First-principles data

monoclinic Sc3Zr in C2/m, No. 12, neutral interstitial N atom (N_i), supercell of 32 atoms by HSE06 → DOS near EF (about ±0.4 eV) 1.124 states/eV per atom
2Ha-TaSe2, Sc dopant on a Ta site (ScTa), sublattice concentration 1/8 by LDA (remark: doubtful: the cells may differ in a second way, such as a distortion that only some of them made, so their differences needn't come from the stated change) → DOS near EF (about ±0.4 eV) 0.555 states/eV per atom
trigonal Y3PtPd2Sn3 in P31m, No. 157 by r2SCAN → DOS near EF (about ±0.4 eV) 0.352 states/eV per atom
rhombohedral CaRuPd2Ga4 in R-3m, No. 166 by TM → DOS near EF (about ±0.4 eV) 0.406 states/eV per atom
BaRhIrSn2 in I-4m2, Cs substituting for Ba, 1 in 5 by HSE06 → DOS near EF (about ±0.4 eV) 0.258 states/eV per atom
TiPt4S3Se7 in Cm, Sb substituting for Se (site 5 of 7), 14.3% Sb by rev-vdW-DF2 → DOS near EF (about ±0.4 eV) 0.251 states/eV per atom
ZrMn4In in F-43m by r2SCAN+rVV10 → DOS near EF (about ±0.4 eV) 0.581 states/eV per atom, spin polarization P close to the Fermi level -1.50 %, maximum atom-resolved spin moment 3.678 μB
rhombohedral FeZnO3 in R-3, No. 148, Cd dopant on a Zn site (CdZn), sublattice concentration 1/8 by r2SCAN (remark: doubtful: the cells may differ in a second way, such as a distortion that only some of them made, so their differences needn't come from the stated change) → DOS near EF (about ±0.4 eV) 0.120 states/eV per atom, spin polarization P close to the Fermi level 24.09 %, maximum atom-resolved spin moment 3.973 μB
hexagonal Ti2Nb3CN4 in P-6m2, No. 187 by v2-sregTM → DOS near EF (about ±0.4 eV) 0.483 states/eV per atom
triclinic Hf2VS3Se3 in P1, No. 1, neutral S-on-Hf antisite defect (S_Hf) (next to 4 S and 2 Se), supercell of 36 atoms by OFR2 → DOS near EF (about ±0.4 eV) 0.288 states/eV per atom, spin polarization P close to the Fermi level 73.69 %, net spin magnetic moment per cell 4.03 μB, maximum atom-resolved spin moment 1.305 μB
tetragonal MgSc2Pd3 in P4/mmm, No. 123 by r2SCAN → DOS near EF (about ±0.4 eV) 0.498 states/eV per atom
monoclinic Ag5Cu6Al in Cm, No. 8, neutral vacancy on the Ag sublattice (VAg) (next to 5 Ag, 2 Al and 5 Cu), supercell of 36 atoms by SG4 → DOS near EF (about ±0.4 eV) 0.292 states/eV per atom